Computed values

## U2PtC2 (space group I4/mmm)
r2SCAN results
on-site magnetic moment m_U: 1.32 μB
on-site magnetic moment m_Pt: -0.09 μB
on-site magnetic moment m_C: -0.13 μB

## Cs3Rb3VBr8 (space group R-3m)
r2SCAN+U+rVV10 results
distance between the nearest vanadium and bromine atoms: 2.72 Å
distance between the nearest rubidium and bromine atoms: 3.36 Å
distance between the nearest cesium and bromine atoms: 3.53 Å

## C28H36S2 (space group P-1)
r2SCAN+rVV10 results
atomic volume: 8.4 Å³/atom

## TlLu₂F₇ (space group No. 65)
r2SCAN results
r²SCAN energy gap without spin-orbit interaction: 5.70 eV

## melilite-type Ba₂ZnGe₂OS₆
r2SCAN results
energy separation ΔE to the next valence band: 0.00 eV

## ordered RuGa₀.₇₅Al₀.₂₅ (space group No. 47)
r2SCAN results
density of states at the Fermi energy: 0.83 per eV per atom

## LaRhGe₂Si (space group No. 107)
r2SCAN results
La 5d PDOS per atom integrated over occupied states: 2.2
occupied La 5d band center relative to the Fermi level: -3.19 eV
La 4f PDOS per atom integrated over occupied states: 0.2
occupied La 4f band center relative to the Fermi level: -1.85 eV
Rh 4d PDOS per atom integrated over occupied states: 8.4
occupied Rh 4d band center relative to the Fermi level: -3.18 eV

## TiFe₂Ni₉ (space group No. 123)
r2SCAN results
orbital-resolved DOS at EF for Ti 3d (eV⁻¹ per Ti atom): 0.35
orbital-resolved DOS at EF for Fe 3d (eV⁻¹ per Fe atom): 0.21
orbital-resolved DOS at EF for Ni 3d (eV⁻¹ per Ni atom): 0.65

## CaAu(SeO₃)₂ (space group No. 15)
r2SCAN shifted to the HSE06 gap results
refractive index at 589 nm for light polarized at 22° to a: 1.85
n (λ = 589 nm, E at 24° to c): 2.06
n (E ∥ b, λ = 589 nm): 2.50

## K₂MnF₅·H₂O (space group No. 11)
r2SCAN+U results
mean-field critical temperature: 142 K
Weiss constant θ: -143 K
lab value: Curie-Weiss temperature -295 K (magnetic susceptibility)

## NaPdPu₂S₄ (space group No. 63)
HSE06 results
theoretical electronic band gap: 0.00 eV

## C20H12F4N2 (space group P21/c)
r2SCAN+rVV10 results
atomic volume: 9.5 Å³/atom

## CaRh₂Zn₃ (space group No. 191)
r2SCAN results
450 nm reflectance: 46 %
550 nm reflectance: 54 %
633 nm reflectance: 59 %
650 nm reflectance: 60 %

## lindgrenite (Cu₃Mo₂O₈(OH)₂)
r2SCAN results
C46: 3.8 GPa

## Ag₅Au (space group No. 38)
r2SCAN results
real part of the dielectric function at 633 nm: -17
imaginary part of the dielectric constant at a wavelength of 633 nm: 3.3

## Sb₄S₅Cl₂ (space group No. 62)
r2SCAN + SOC results
spin-splitting energy ΔE (VB): 0.00 meV
valence-band spin-splitting coefficient α: 0.00 eV Å
magnitude of the conduction-band spin splitting: 0.00 meV
conduction band spin splitting parameter αc: 0.00 eV Å